Simulation summary

We ran PBE+D3(BJ) on Al4TeSe2S (P3m1, trigonal) (uniaxial strain ∥ [1-100]: +0.8%) and found that its harmonic mean of the directional hole effective masses is 0.309 m0, its strain energy Es is 0.410 meV atom⁻¹ and its σ (uniaxial, tension positive) is 0.671 GPa.
When Mg2GeSiN4 (P21) is calculated with PBE0@PBE, the calculated Eg (direct) is 5.654 eV.
We ran DFT-PBEsol on In2AlAsSb2 (F222) (+3% biaxial strain in the (001) plane) and found that its calculated bandgap energy is 0.00 eV.
We ran MACE-MPA-0 (machine-learned potential) on Pb2HfNbO6 (P4/mmm) (+1.2% biaxial strain in the (110) plane) and found that its cell volume per atom is 14.3 Å^3/atom.
We ran DFT-PBEsol on Tl2BiAsSnS6 (P3, trigonal) and found that its calculated bandgap energy is 0.81 eV.
When silver(I) oxide (Ag2O) (Fm-3m, cubic) (using the Na2O cell parameters) is calculated with DFT-PBEsol, the density of states at the Fermi energy is 0.734 states/eV per atom, the average band velocity magnitude at EF is 1.002 10⁵ m/s, the elastic constant C11 is 198.7 GPa, the elastic constant C12 is 120.7 GPa and the elastic constant C44 is -7.70 GPa.
When MgZn5O6 (P3m1, trigonal) ((0001) biaxial strain, ε∥ = +2%, ε⊥ = 0) is calculated with DFT-PBEsol (remark: doubtful), the strain energy Es is 8.726 meV atom⁻¹.
When CdI2-type hafnium diselenide is calculated with rev-vdW-DF2, the cell volume per atom is 24.8 Å^3/atom.
When Li2InFeO4 (I-4m2, tetragonal) is calculated with DFT (LDA), the total magnetic moment per atom is 0.33 μB per atom.
We ran DFT (LDA) on Ag6InSn (P4/mmm) (-4.5% biaxial strain in the (001) plane, other dimensions held) and found that its D(E) averaged from about 0.2 eV below to about 0.2 eV above EF is 0.287 states/eV per atom.
When rutile tin dioxide (+1% (110) biaxial strain) is calculated with HSEsol, the calculated bandgap energy is 2.55 eV. Measurements on SnO2 (P42/mnm) find a band gap of 3.6 eV (n-type).
When Ba2CaTi3O9 (P-3m1, trigonal) is calculated with MACE-MPA-0+D3(BJ) (machine-learned potential), the heat of formation is -3.31 eV atom⁻¹.